Computed values

1. w-boron nitride (P6$_{3}$mc), uniaxial strain ∥ [0001]: +1.5%: LDA cell parameter a 2.521 Å, unit-cell edge length c 4.238 Å, ρ 3.533 g/cm3, mean nearest-neighbor separation 1.550 Å, d$_{min}$(B–first shell) 1.550 Å, maximum distance from B to its first-shell neighbors 1.587 Å [experimental value: unstrained BN (w-BN, P63mc): a = 2.55, c = 4.213 Å (298 K, X-ray structural analysis); unstrained BN (wurtzite, P63mc): density 3.52 g/cm³ (powder, X-ray density, X-ray diffraction)]
2. In4AlP2Sb3 (R3m), +1.5% biaxial strain in the (0001) plane: PBEsol cell parameter a 4.433 Å, unit-cell edge length c 53.42 Å, ρ 5.004 g/cm3, mean nearest-neighbor separation 2.659 Å, d$_{min}$(In–first shell) 2.538 Å, maximum distance from In to its first-shell neighbors 2.804 Å
3. hexagonal MoTiS$_{4}$ (P$\bar{6}$m2), uniaxial strain ∥ [1$\bar{1}$00]: -0.5%: rev-vdW-DF2 cell parameter a 3.228 Å, unit-cell edge length c 12.12 Å, ρ 4.117 g/cm3, mean nearest-neighbor separation 2.416 Å, d$_{min}$(S–first shell) 2.412 Å, maximum distance from S to its first-shell neighbors 2.425 Å
4. orthorhombic NbTi$_{3}$Si$_{2}$Ge$_{2}$ (Pmmm), under 4 GPa: r2SCAN cell parameter a 3.612 Å, b-axis lattice constant 4.486 Å, unit-cell edge length c 7.474 Å, ρ 6.004 g/cm3, mean nearest-neighbor separation 2.590 Å, d$_{min}$(Ti–first shell) 2.567 Å
5. Ni2GeSi (P21/m): PBE cell parameter a 5.292 Å, b-axis lattice constant 3.406 Å, unit-cell edge length c 5.769 Å, ρ 6.966 g/cm3, mean nearest-neighbor separation 2.317 Å, conventional unit cell angle β 90.03 deg
6. monoclinic Ni$_{2}$Pd$_{2}$GeSi$_{3}$ (Pm), (010) biaxial strain, ε = -3.6%: PBE cell parameter a 5.367 Å, b-axis lattice constant 3.567 Å, unit-cell edge length c 5.773 Å, ρ 7.320 g/cm3, mean nearest-neighbor separation 2.370 Å, d$_{min}$(Si–first shell) 2.344 Å
7. SmMn4Ge2 (Pnnm): PBE cell parameter a 6.872 Å, b-axis lattice constant 7.871 Å, unit-cell edge length c 4.007 Å
8. trigonal hafnium ditelluride (P$\bar{3}$m1), (0001) biaxial strain, ε = +2.4%: PBE+D3(BJ) cell parameter a 3.976 Å, unit-cell edge length c 6.487 Å, ρ 8.107 g/cm3, mean nearest-neighbor separation 2.886 Å, d$_{min}$(Hf–first shell) 2.886 Å, maximum distance from Hf to its first-shell neighbors 2.886 Å [experimental value: unstrained HfTe2 (CdI2 type, P-3m1): a = 3.951, c = 6.659 Å]